hydroxylated m-HfO2(-111) slab with 2.3 singly coordinated and 2.3 bridge-bonded OH groups per nm² of surface, surface O atom (bonded to 3 Hf, and to Si of the adsorbate; 1.0 Å below the adsorbate-free surface's top heavy atom) beside intact adsorbed SiH3Cl, at a coverage of 0.76/nm²; HSE06 ΔSCF on r²SCAN+rVV10 geometries (remark: its lab check passed, but had no case like this; partly dissociated, with a bond stretched by over 18%; at best metastable, as a reacted form is lower); BE(O 1s) relative to E_vac of the surface prior to adsorption (single-line experimental calibration): 536.26 eV; oxygen 1s core-electron binding energy shift (ΔCEBE) from the same level in the substrate: 1.07 eV